DFT results

Formula; Symmetry; Functional; Tuned fraction of short-range exact exchange [%]; Wannier function spread (tuning orbital) [Å²]
ordered AgGa0.5Al0.5S2; I-4; an optimally tuned hybrid (PBE-based); 30.3; 2.15
Cu3ScSe3; R-3; an optimally tuned hybrid (PBE-based); 24.5; 3.48
ordered Ca7Hg0.5Cd0.5O8; P4/mmm; an optimally tuned hybrid (PBE-based); 29.0; 1.13
Cu2MgSiSeS3; Cm; an optimally tuned hybrid (PBE-based); 25.4; 3.64
AgMg2GaSe4; I-42m; an optimally tuned hybrid (PBE-based); 36.9; 2.33
Rb2AgPS4; P-1; an optimally tuned hybrid (PBE-based); 36.4; 2.96
ZnInAsTe; R3m; an optimally tuned hybrid (PBE-based); 30.8; 3.49
CuCdVO4; Cmcm; an optimally tuned hybrid (PBE-based); 26.0; 2.41
Cu2CdGeSeS3; Cm; an optimally tuned hybrid (PBE-based); 26.3; 0.72
CuAu-ordered Ga0.5Al0.5As; -; an optimally tuned hybrid (PBE-based); 28.7; 3.01
AlGeO3; P-31m; an optimally tuned hybrid (PBE-based); 31.4; 0.85
BaCu2SnS4; P3121; an optimally tuned hybrid (PBE-based); 26.4; 0.75
AgAlSeS; Cc; an optimally tuned hybrid (PBE-based); 35.3; 2.34
Cu4TiS4; I-42m; an optimally tuned hybrid (PBE-based); 21.6; 3.05
LuAlO3 (lutetium orthoaluminate); P63cm; an optimally tuned hybrid (PBE-based); 32.1; 0.94
ScSbS3; P21/m; an optimally tuned hybrid (PBE-based); 26.8; 2.15